When Mn4Pd3Pt [I4/mmm] is calculated with r2SCAN, the energy to give off solid Mn is 0.81 eV per Mn atom.